Simulation summary

1. ClCuSe2 (P21/c, monoclinic), freestanding sheet, 1L: HSE06+D3(BJ) EA 4.55 eV
2. SrPb2Te3 (P-3m1), (11-20) surface, 9.2 Å film: r2SCAN meta-GGA EA 3.03 eV
3. double perovskite IrLa2O6Zn, (010) facet, slab thickness = 5.7 Å: DFT (PBEsol) EA 4.25 eV
4. aluminum chloride (AlCl3), Zn atom occupying an Al lattice site (Zn_Al) in a sheet, 1 in every 8 substituted: HSE06 hybrid DFT EA 8.35 eV
5. SrTe2 (I4/mcm, tetragonal), (100) facet, slab thickness = 13.8 Å: DFT (PBEsol) EA 3.73 eV
6. Re2SSeTe2 (P-1), sheet, 2 layers: rVV10 EA 4.21 eV
7. ZrMoSe4 (Cm), sheet, 1 layer: rVV10 EA 5.61 eV
8. CrCu2S4 (I-42m, tetragonal), freestanding sheet, 3L: r2SCAN-L EA 5.15 eV